r2SCAN+rVV10 gives the (101) surface of C8H8DyNO9 [P-1] (ending in O over O and H, from the bulk band edges) (remark: 4f levels left out) an electron affinity χ of 3.11 eV. r2SCAN meta-GGA predicts that the (111) surface of Ba2Pt3O8 [C2/m] (ending in O over PtO, from the bulk band edges) has an electron affinity χ of 3.47 eV. HSE06 hybrid DFT predicts that the (110) surface of BaLa2Cr2TiO9 [Cmmm] (ending in half a plane of BaO over CrO2, from the bulk band edges) has an electron affinity χ of 0.79 eV. HSE06 hybrid DFT gives the (110) surface plane of monoclinic MgRuO4 [P2/c, #13] (outermost layer 4 O, subsurface Mg2Ru2, from the bulk band edges) an electron affinity χ of 5.81 eV. HSE06 hybrid DFT gives the (10-10) surface plane of hexagonal K6Na3AlSb4 [P63/mmc, #194] (outermost layer 4 K, subsurface 2 Na, from the bulk band edges) an electron affinity χ of 1.00 eV. r2SCAN meta-GGA predicts that the (110) surface plane of tetragonal BiGa2S4 [P4/nnc, #126] (outermost layer half a plane of Bi, subsurface S, from the bulk band edges) has an electron affinity χ of 2.77 eV. r2SCAN meta-GGA gives the (100) surface plane of orthorhombic HgZn3S4 [Pmn21, #31] (outermost layer S, subsurface 2 Zn, from the bulk band edges) an electron affinity χ of 4.42 eV. HSE06 hybrid DFT gives the (100) surface of Sr2Ni(PO4)2 [P21/c] (ending in half a plane of Sr2O2 over PO, from the bulk band edges) an electron affinity χ of 0.59 eV. r2SCAN meta-GGA gives the (001) surface plane of monoclinic Ag2B2Se3S [C2, #5] (outermost layer Se, subsurface B, from the bulk band edges) an electron affinity χ of 3.65 eV. HSE06 hybrid DFT gives the (100) surface plane of cubic Na3OCl [Pm-3m, #221] (outermost layer NaCl, subsurface Na2O, from the bulk band edges) an electron affinity χ of 1.04 eV. r2SCAN meta-GGA predicts that the (100) surface of Zn2GeSiN4 [P21] (ending in ZnGeN over N, from the bulk band edges) has an electron affinity χ of 3.08 eV. HSE06 hybrid DFT predicts that the (011) surface of ScPS4 [P-1] (ending in S over S and Sc, from the bulk band edges) has an electron affinity χ of 4.29 eV. HSE06 hybrid DFT gives the (001) surface plane of tetragonal Sr8Bi4OF2 [I4/mmm, #139] (outermost layer Sr, subsurface Bi, from the bulk band edges) an electron affinity χ of 1.74 eV. HSE06 hybrid DFT predicts that the (001) surface plane of orthorhombic Ag2GeO3 [P212121, #19] (outermost layer Ag, subsurface O, from the bulk band edges) has an electron affinity χ of 5.77 eV. HSE06 hybrid DFT gives the (10-10) surface plane of hexagonal RbPbIO6 [P6322, #182] (outermost layer Pb (out of PbI), subsurface 2 O, 2 O, I (out of PbI) and 2 O, from the bulk band edges) an electron affinity χ of 4.01 eV. r2SCAN+rVV10 gives the (110) surface plane of tetragonal Cu2MgGeTe4 [I-42m, #121] (outermost layer Te, subsurface 2 Cu, from the bulk band edges) an electron affinity χ of 5.00 eV.